[HSE06] ZrHfO4 (space group Pc, No. 7), V(O)–Sc(Hf), O site, 2 Hf + 1 Zr neighbours at a mean 2.11 Å, net moment 1 μB at charge +2 and 0 μB at charge +1 (remark: the host also self-traps holes; such barriers missed their lab check, and real ones can be far lower): classical h⁺ capture barrier (CCD curve crossing, q_initial = +1) = 0.12 eV
[DD-r2SCAN] cubic Y2O3 (space group Ia-3, No. 206), Fe(Y), on Y bonded to 6 O at 2.28 Å on average, magnetization 4 μB per cell at charge +1 and 5 μB per cell at charge 0 (remark: the host also self-traps holes; from an extrapolated curve; such barriers missed their lab check, and real ones can be far lower): classical h⁺ capture barrier (CCD curve crossing, q_initial = 0) = 0.02 eV